Compound & Space group & Theory & Maximum dynamically screened moment of a d shell in the paramagnetic state [Bohr magnetons] & Largest unscreened (instantaneous) d-shell local moment [Bohr magnetons] \\
\hline
La2FeIr4Pb3 & P-4m2 & PBEsol+DMFT & 2.596 & 2.792 \\